First-principles data

PtPdSn₈ [C222], +1% uniaxial strain along [100]
functional: PBEsol
density of states within about 0.2 eV of the Fermi level: 0.346 states/eV per atom
energy relative to the unstrained cell: 0.515 meV/atom
uniaxial stress, positive in tension: 0.893 GPa

LiSb₂ [Cmcm]
functional: PBEsol
density of states within about 0.2 eV of the Fermi level: 0.363 states/eV per atom

GaSn [P6₃/mmc]
functional: WC
density of states within about 0.2 eV of the Fermi level: 0.476 states/eV per atom
mean Fermi velocity: 11.07 10⁵ m/s

ReTe2, sheet
functional: PBE
density of states within about 0.2 eV of the Fermi level: 0.677 states/eV per atom

CoAgSi2 [Pmn21], on the lattice of CoCuSi2
functional: PBEsol
density of states within about 0.2 eV of the Fermi level: 0.337 states/eV per atom

WPb2 [P6222], +2% biaxial strain in the (0001) plane, other dimensions held
functional: PBEsol
density of states within about 0.2 eV of the Fermi level: 0.695 states/eV per atom
energy relative to the unstrained cell: 11.13 meV/atom
mean in-plane stress, positive in tension: 3.790 GPa

TaW₂Nb₂ [I4/mmm]
functional: PBE
density of states within about 0.2 eV of the Fermi level: 0.853 states/eV per atom

CoPtSi₂ [P2₁], -3% biaxial strain in the (001) plane
functional: PBE
density of states within about 0.2 eV of the Fermi level: 0.404 states/eV per atom
energy relative to the unstrained cell: 8.327 meV/atom
mean in-plane stress, positive in tension: -1.991 GPa